Simulation summary

1. Rb$_2$MgCl$_4$ in I4/mmm: HSE06 calculated smallest direct gap 6.59 eV
2. Pt$_4$CuAl in C2/m: r2SCAN formation energy per atom -0.49 eV/atom
3. Sc3SeS2 in Immm: r2SCAN shear modulus 54 GPa, Young's modulus of elasticity 138 GPa
4. Ba$_2$Ac$_2$GeSe$_2$S in Pmma: r2SCAN+rVV10 bulk elastic modulus 50 GPa
5. TlInCl$_2$ in Amm2: r2SCAN+rVV10 atomic volume 28.9 Å³ per atom
6. TmAl$_2$Ge$_2$ (01$\bar{1}$2) in P$\bar{3}$m1, slab: large: r2SCAN energy of hydrogen adsorption with the regularized-restored SCAN (r²SCAN) functional -0.45 eV, energy of nitrogen adsorption with the regularized-restored SCAN (r²SCAN) functional -0.87 eV, E$_{ads}$(H) − E$_{ads}$(N) (r2SCAN) 0.43 eV
7. Hf$_3$SiB$_4$ in Pmmm: r2SCAN ρ 10.86 g/cm^3, energy relative to competing phases 237 meV atom⁻¹, cohesive energy of the solid 6.84 eV/atom, D(E$_F$) 0.37 per eV per atom
8. Al8C3N4 in R3m, neutral N vacancy: r2SCAN change in net magnetic moment per vacancy 0.00 Bohr magnetons
9. RaBi$_2$O$_6$ in P$\bar{3}$1m: HSE06 calculated electronic band gap 2.78 eV
10. Ge$_7$Se$_{12}$F$_4$ in P$\bar{4}$: r2SCAN+rVV10 shear modulus 11 GPa, Young's modulus of elasticity 27 GPa
11. Sm$_4$RhSn$_4$ (001) in Pnma: r2SCAN surface energy σ 1.11 J/m^2
12. TaGeSb in P4/nmm: r2SCAN net spin moment 0.00 μ_B/atom
13. FeRh2Zn in Fm-3m: r2SCAN shear modulus 91 GPa, Young's modulus of elasticity 238 GPa
14. KLi$_3$Mg$_4$V$_4$Si$_{16}$O$_{48}$ in P$\bar{1}$: HSE06 calculated smallest direct gap 4.56 eV
15. (VO)$_2$(SO$_4$)$_2$·H$_2$O in P$\bar{1}$: r2SCAN+U+rVV10 largest atomic magnetic moment 0.73 Bohr magnetons, saturation magnetization 0.11 T, min(E$_{non}$-FM) − E$_{FM}$ 1 meV per magnetic atom
16. CaAl2S4 in I422, (100) surface: r2SCAN surface energy σ 0.22 J/m^2
17. Hf$_2$Zr$_2$C$_3$ in C2/m: r2SCAN ρ 9.35 g/cm^3, energy relative to competing phases 20 meV atom⁻¹, cohesive energy of the solid 7.65 eV/atom, D(E$_F$) 0.32 per eV per atom
18. PtSc6Cl10 in P-1: HSEsol formation energy per atom -2.04 eV/atom
19. Ba2Pt3 in Cmce: r2SCAN+rVV10 bulk elastic modulus 82 GPa
20. Mo$_3$Au$_2$Si$_4$ in I4/mmm: r2SCAN bulk elastic modulus 201 GPa
21. BiThO in P4/nmm: r2SCAN+rVV10 formation energy per atom -2.33 eV/atom
22. MnF2 in Fm-3m: r2SCAN+U ρ 4.46 g/cm^3, energy relative to competing phases 27 meV atom⁻¹ [expt.: MnF2 (P42/mnm): density = 3.98 g/cm³ (given as specific gravity)]
23. NiRh$_2$O$_6$ in P4$_2$/mnm: r2SCAN ρ 6.71 g/cm^3, cohesive energy of the solid 4.52 eV/atom, D(E$_F$) 0.49 per eV per atom
24. YSiTe$_3$ in R$\bar{3}$: r2SCAN+rVV10 atomic volume 33.1 Å³ per atom